Calculated properties

Calculations on Nb2AlSb3 in P-4m2 with GGA-PBEsol yield a near-Fermi-level density of states (DOS, window half-width ≈ 0.4 eV) of 0.287 states/eV per atom.
With GGA-PBEsol, we obtain for Mo substituting for Zr (16-fold site) in Zr2CoGa in P21/m (1 in 16) (remark: doubtful: the average over energy may be far from the value at the Fermi level itself, and can even change the other way) a near-Fermi-level density of states (DOS, window half-width ≈ 0.4 eV) of 0.854 states/eV per atom.
With HSE, we obtain for Ti2IrSi2 in C2/m a near-Fermi-level density of states (DOS, window half-width ≈ 0.4 eV) of 0.450 states/eV per atom.
Calculations on a neutral gallium antisite on the hafnium site in Hf3Co2Ga4 in P3 (27-atom host supercell) with MS0 yield a near-Fermi-level density of states (DOS, window half-width ≈ 0.4 eV) of 0.490 states/eV per atom.
Calculations on V substituting for Ta (next to 2 Mo, 2 Ta and 4 W) in Ta3W3Mo2 in Amm2 (1 in 12) with HSE yield a near-Fermi-level density of states (DOS, window half-width ≈ 0.4 eV) of 0.516 states/eV per atom.
Calculations on Y substituting for La in LaScZn2 in P4/mmm (1 in 8) with HSE yield a near-Fermi-level density of states (DOS, window half-width ≈ 0.4 eV) of 0.711 states/eV per atom.
Calculations on a sodium-on-zirconium substitution (9-fold site) in Zr3Ga5 in Cmcm (1 of 12 replaced) with r²SCAN yield a near-Fermi-level density of states (DOS, window half-width ≈ 0.4 eV) of 0.377 states/eV per atom.
Calculations on a chromium-on-molybdenum substitution (site 1 of 2) in delta-molybdenum mononitride in P63mc (1 of 16 replaced) with LDA yield a near-Fermi-level density of states (DOS, window half-width ≈ 0.4 eV) of 0.411 states/eV per atom.
With GGA-PBEsol, we obtain for a lithium-on-mercury substitution in CdHg2Te3 in F222 (1 of 10 replaced) a near-Fermi-level density of states (DOS, window half-width ≈ 0.4 eV) of 0.348 states/eV per atom.
With HSE, we obtain for an iron-on-cobalt substitution in PdCoGe in P-62m (1 of 9 replaced) (remark: not the ground state; doubtful: the cell isn't fully relaxed) a near-Fermi-level density of states (DOS, window half-width ≈ 0.4 eV) of 0.266 states/eV per atom, a spin polarisation near the Fermi level of -7.43 %, a total magnetization of the cell of 17.3 μB and a largest atomic spin magnetic moment of 3.352 μB.
With optB88-vdW, we obtain for neutral carbon in an interstitial position in BaCaMgZn in F-43m (32-atom host supercell) a near-Fermi-level density of states (DOS, window half-width ≈ 0.4 eV) of 0.798 states/eV per atom.
Calculations on a neutral aluminum antisite on the niobium site (15-fold site) in Nb3AlC in Cmcm (30-atom host supercell) with r²SCAN yield a near-Fermi-level density of states (DOS, window half-width ≈ 0.4 eV) of 0.439 states/eV per atom.